Computed values

DFT-r2SCAN predicts that In1 La2 Ru2 in C2/c has an Im ε_inter at ħω = 3 eV of 16 and an Im ε_inter at ħω = 5 eV of 7.6. DFT-r2SCAN predicts that Al7 Ca1 Cu1 La1 in P4mm has an absorption cross section per unit volume of a small sphere in water from 400 to 700 nm of 11 μm²/μm³ and an absorption cross section per unit volume of a small sphere in water from 700 to 1350 nm of 4.1 μm²/μm³. r²SCAN+rVV10 predicts that Bi1 La4 Te3 in I4/mmm has a ρλ product along the least favorable axis of 22.1 ×10⁻¹⁶ Ω m². DFT-r2SCAN predicts that Ca2 Ir3 Nb1 in P6_3/mmc (remark: metallic, and in good metals electrons carry most of the heat) has a bulk modulus divided by modulus of rigidity of 2.71, a longitudinal sound velocity of 4.60 km s⁻¹, a transverse sound velocity of 2.29 km s⁻¹, a vm of 2.57 km s⁻¹, a Debye temperature (ΘD) of 288 K and a minimum lattice contribution to the thermal conductivity of 0.73 W m-1 K-1. DFT-r2SCAN gives Al2 Au5 in C2/c an Im ε_inter at ħω = 3 eV of 8.1 and an Im ε_inter at ħω = 5 eV of 4.6. r²SCAN+rVV10 gives Ba2 S1 in P4_2/mnm a formation energy per atom of -1.51 eV/atom. DFT-r2SCAN predicts that VMn5Co6 in Cmmm has a shortest V–Co bond length of 2.45 Å and a shortest Mn–Co bond length of 2.47 Å. r²SCAN+U predicts that Al1 O8 W3 in P-1 has a band-gap shift per unit pressure of -7.9 meV/GPa, a calculated change in band gap per unit volumetric strain of 1.74 eV, a calculated change in the smallest direct energy gap per unit volumetric strain of 1.14 eV, a fractional change in magnetic moment per fractional change in volume of 2.85 and a bulk modulus (K) of 219 GPa. r²SCAN+rVV10 gives Cm6IrCl11 in C2/m a calculated electronic band gap Eg with SOC included of 0.55 eV. r²SCAN+rVV10 gives C13H14N2O3S in P-1 a single-crystal elastic constant C44 of 4.1 GPa, a single-crystal elastic constant C55 of 8.8 GPa, a single-crystal elastic constant C66 of 7.2 GPa, a single-crystal elastic constant C14 of 0.5 GPa, a single-crystal elastic constant C15 of 1.2 GPa and a single-crystal elastic constant C16 of 0.8 GPa. r²SCAN+rVV10 gives Cu3 La4 Sb8 in I-42m a reflectance at 450 nm of 43 %, a reflectance at 550 nm of 43 %, a reflectance at 633 nm of 41 % and a reflectance at 650 nm of 41 %. DFT-r2SCAN predicts that Ga1 La2 N1 Y1 in P4/mmm has a reflectance at 450 nm of 46 %, a reflectance at 550 nm of 53 %, a reflectance at 633 nm of 54 % and a reflectance at 650 nm of 55 %. r²SCAN+rVV10 predicts that La2 N1 Sn1 in Cccm has a shear modulus of 16.4 GPa, an elastic modulus of 43.1 GPa, a transverse contraction ratio of 0.32, a density of 5.97 g/cm3, a bulk modulus (K) of 35.9 GPa and a universal anisotropy index A^U of 2.4. r²SCAN+rVV10 gives Mn2 Nb1 S6 in C2/m a fractional change in magnetic moment per fractional change in volume of 0.32 and a bulk modulus (K) of 32.4 GPa. r²SCAN shifted to the HSE06 gap predicts that Bi1 Cl1 Mn1 S2 in Pnma has a n∞ of 2.71, an electronic part of the relative permittivity (εel) of 7.36, a refractive index at a wavelength of 589 nm of 2.95, an optical anisotropy Δn in the long-wavelength limit of 0.192, a birefringence at a wavelength of 589 nm of 0.269 and an Abbe coefficient of 8.4. r²SCAN + SOC predicts that Ag1 Cs1 K4 P2 in P6_3/mmc has a valence-band spin splitting of 0.00 meV, a k-linear spin-splitting coefficient of the valence band of 0.00 eV Å, a conduction-band spin splitting of 0.00 meV and a linear spin-splitting coefficient of the conduction band of 0.00 eV Å.